Simulation summary

Within rev-vdW-DF2, the reaction H2O2* → 2 OH* on Rh(111) precovered with 1.3 hfac per nm² (1.57 nm² cell, hfac: hexafluoroacetylacetonate) (remark: this method missed its lab check on clean surfaces' barriers; any barrier to entering the layer is left out; the saddle is mainly another motion than the bond's breaking) is found to have an energy of the transition state relative to the gas-phase reactant of -1.01 eV. Within optB88-vdW//rev-vdW-DF2, the reaction HCOOH* → HCO* + OH* on Ir(211) precovered with 1.6 (MeCp) per nm² (1.82 nm² cell) (remark: the same calculation in rev-vdW-DF2 missed its lab check on clean surfaces' barriers; any barrier to entering the layer is left out) is found to have an energy of the transition state relative to the gas-phase reactant of -0.67 eV. Within RPBE//rev-vdW-DF2, the reaction AlH3(N(CH3)3)* → AlH2(N(CH3)3)* + H* on Mo(110) precovered with 2.3 acac per nm² (1.75 nm² cell, acac: acetylacetonate) (remark: the layer has a lower arrangement that the search missed) is found to have an energy of the transition state relative to the gas-phase reactant of -1.20 eV. the reaction SiH3N(CH3)2* → N(CH3)2* + SiH3* on Ni-terminated δ-Ni2Si(100) (axes b < a < c) precovered with 22.9 Ni per nm² (1.05 nm² cell) was studied in r2SCAN+rVV10//rev-vdW-DF2 (remark: the same calculation in rev-vdW-DF2 missed its lab check on clean surfaces' barriers; may include the slab's own magnetism), where its energy of the transition state relative to the gas-phase reactant equals -0.82 eV and its energy of the transition state less that on the clean surface, both relative to the gas equals 0.81 eV.